Simulation summary

tetragonal V2Al (I4/mmm) by MACE-MPA-0 (machine-learned potential) (remark: without LO-TO splitting) -> highest zone-center phonon 342 cm-1
trigonal BaScPd2Ga2 (P-3m1) by DFT (r2SCAN) -> resistivity at 300 K 48.4 μΩ cm
α-tin monosulfide, biaxial ε∥ = +1%, (100) plane by DFT (PBEsol) (remark: doubtful: it relaxed to a cell whose proportions differ from the given one's by over 8%) -> calculated smallest direct gap 0.756 eV [experiment: unstrained SnS (orthorhombic, Pnma): smallest direct gap 1.3 eV (bulk)]
cubic ordered Hf0.5Zr0.5Al2 (F-43m) by PET-MAD-S 1.6 (machine-learned potential) (remark: without LO-TO splitting) -> highest zone-center phonon 485 cm-1